orthorhombic AlB₂N₃ (Cmc2₁, No. 36)
functional: PET-OMat-S (machine-learned potential)
cell volume per atom: 7 Å3/atom

monoclinic SnFeAs₂O₈ (C2/m, No. 12)
functional: PBE+U
cell volume per atom: 13 Å3/atom

rhombohedral ordered Sc₀.₆Al₀.₄N (R-3m, No. 166)
functional: DFT-PBEsol
cell volume per atom: 10 Å3/atom

trigonal As₂YB₃N₆ (P3m1, No. 156), P = 8 GPa
functional: PBE+D3(BJ)
cell volume per atom: 10 Å3/atom